UOBr4 (I4/m) by r2SCAN+rVV10 → electron density of states mass 29 m_e, effective density of conduction states at 300 K 3.9e+21 per cm³, distance to the next conduction band 0.17 eV, hole mass 2.0 m_e, hole density of states mass 2.3 m_e, effective density of valence states at 300 K 9e+19 per cm³
AgGaO(SeO₄) (C2/c, no. 15) by r²SCAN → electron density of states mass 0.34 m_e, effective density of conduction states at 300 K 5.1e+18 per cm³, distance to the next conduction band 1.75 eV, hole mass 3.7 m_e, hole density of states mass 3.7 m_e, effective density of valence states at 300 K 1.8e+20 per cm³